1. Ti(SeO3)2 in P21/c: r²SCAN average Bader charge of Ti 2.41 e, average Bader charge of Se 2.17 e, average Bader charge of O -1.13 e
2. manganese tetrathiomolybdate in P-6m2: r²SCAN+rVV10 average Bader charge of Mn 1.20 e, average Bader charge of Mo 1.32 e, average Bader charge of S -0.63 e
3. Ba2Ag3In4Sn in P-4m2: r²SCAN average Bader charge of Ba 1.27 e, average Bader charge of Ag -0.62 e, average Bader charge of In -0.07 e, average Bader charge of Sn -0.38 e
4. CoPtTe4 in C2/m: r²SCAN+rVV10 average Bader charge of Co 0.14 e, average Bader charge of Pt -0.47 e, average Bader charge of Te 0.08 e
5. Sr3AuZn in Pmmn: r²SCAN average Bader charge of Sr 1.14 e, average Bader charge of Au -1.98 e, average Bader charge of Zn -1.44 e
6. Fe3Pd12Pt in P4/mmm: r²SCAN average Bader charge of Fe 0.85 e, average Bader charge of Pd -0.19 e, average Bader charge of Pt -0.27 e
7. SrSiN2 in Pna21: r²SCAN average Bader charge of Sr 1.49 e, average Bader charge of Si 3.16 e, average Bader charge of N -2.33 e
8. KNa2LaBr6 in R3: r²SCAN+rVV10 average Bader charge of K 0.85 e, average Bader charge of Na 0.88 e, average Bader charge of La 2.03 e, average Bader charge of Br -0.77 e
9. Ca2Cu3Al9 in C2/c: r²SCAN average Bader charge of Ca 1.23 e, average Bader charge of Cu -1.83 e, average Bader charge of Al 0.34 e
10. CsRb2Ag3Sb2 in R-3m: r²SCAN+rVV10 average Bader charge of Cs 0.73 e, average Bader charge of Rb 0.74 e, average Bader charge of Ag -0.23 e, average Bader charge of Sb -0.76 e
11. Rb2BiTe2 in Cmc21: r²SCAN+rVV10 average Bader charge of Rb 0.78 e, average Bader charge of Bi 0.40 e, average Bader charge of Te -0.97 e
12. Zr5Ga2C3 in R-3m: r²SCAN average Bader charge of Zr 1.73 e, average Bader charge of Ga -1.10 e, average Bader charge of C -2.15 e
13. LaSc2Al3 in P4/mmm: r²SCAN average Bader charge of La 1.00 e, average Bader charge of Sc 1.31 e, average Bader charge of Al -1.20 e
14. Ti3Co4In in P4/mmm: r²SCAN average Bader charge of Ti 1.35 e, average Bader charge of Co -1.01 e, average Bader charge of In -0.02 e
15. Na3Bi2Cl9 in P321: r²SCAN+rVV10 average Bader charge of Na 0.90 e, average Bader charge of Bi 1.75 e, average Bader charge of Cl -0.69 e
16. Zr4Ni3Ir in Pmm2: r²SCAN average Bader charge of Zr 1.52 e, average Bader charge of Ni -1.36 e, average Bader charge of Ir -1.99 e
17. LaAg6Ga2 in P4/mmm: r²SCAN average Bader charge of La 1.55 e, average Bader charge of Ag -0.18 e, average Bader charge of Ga -0.22 e
18. Ba5Pt2Au in Cmcm: r²SCAN average Bader charge of Ba 1.02 e, average Bader charge of Pt -1.81 e, average Bader charge of Au -1.48 e
19. GaNpSn2Br8 in P2/m: r²SCAN+U average Bader charge of Ga 0.70 e, average Bader charge of Np 2.00 e, average Bader charge of Sn 1.23 e, average Bader charge of Br -0.64 e
20. Y2Pt3In5 in Cmc21: r²SCAN average Bader charge of Y 1.73 e, average Bader charge of Pt -1.64 e, average Bader charge of In 0.29 e
21. SrRh2Ge2 in I4/mmm: r²SCAN average Bader charge of Sr 1.41 e, average Bader charge of Rh -0.61 e, average Bader charge of Ge -0.10 e
22. BaNiSc2S4 in Cmcm: r²SCAN average Bader charge of Ba 1.41 e, average Bader charge of Ni 0.25 e, average Bader charge of Sc 1.82 e, average Bader charge of S -1.33 e
23. Sr2CuRhO6 in I4/m: r²SCAN average Bader charge of Sr 1.64 e, average Bader charge of Cu 1.36 e, average Bader charge of Rh 1.87 e, average Bader charge of O -1.08 e
24. Fe7(PO4)6 in P-1: r²SCAN+U average Bader charge of Fe 1.83 e, average Bader charge of P 3.89 e, average Bader charge of O -1.51 e
25. C6H4Cl2N2O2 in P21/c: r²SCAN+rVV10 average Bader charge of C 0.21 e, average Bader charge of H 0.32 e, average Bader charge of O -0.54 e, average Bader charge of N -0.52 e, average Bader charge of Cl -0.21 e
26. Zr4Cu3P8 in P-4m2: r²SCAN average Bader charge of Zr 1.77 e, average Bader charge of Cu 0.18 e, average Bader charge of P -0.95 e
27. Cu5Si2S7 in C2: r²SCAN average Bader charge of Cu 0.58 e, average Bader charge of Si 2.59 e, average Bader charge of S -1.15 e
28. LaCeH2Se2 in P-6m2: r²SCAN average Bader charge of La 1.83 e, average Bader charge of Ce 1.81 e, average Bader charge of H -0.61 e, average Bader charge of Se -1.21 e
29. MnNi2Ir in I-4m2: r²SCAN average Bader charge of Mn 0.83 e, average Bader charge of Ni 0.01 e, average Bader charge of Ir -0.85 e
30. Sc4RuPt3 in I4/mmm: r²SCAN average Bader charge of Sc 1.64 e, average Bader charge of Ru -1.28 e, average Bader charge of Pt -1.76 e
31. barium monoferrite (BaFe2S4): r²SCAN average Bader charge of Ba 1.59 e, average Bader charge of Fe 1.07 e, average Bader charge of S -0.93 e
32. C4H6I2S3 in P21/c: r²SCAN+rVV10 average Bader charge of C -0.22 e, average Bader charge of H 0.07 e, average Bader charge of S 0.23 e, average Bader charge of I -0.12 e